Computed values

Hf1 O4 Si1 (space group #141), defect pair of phosphorus on the silicon site and nitrogen on the oxygen site, charge -1, spin 1/2, about C1 symmetry, nucleus: Si with 4 O at 1.61 to 1.63 Å, 3.65 Å from the atom with the most spin by HSE06 hybrid DFT (remark: this charge is never the stable one; the isotropic part lacks core polarization) → isotropic HFCC of ²⁹Si -0.71 MHz, anisotropic HF interaction constant b for ²⁹Si (defined by A∥ = a + 2b) -1.00 MHz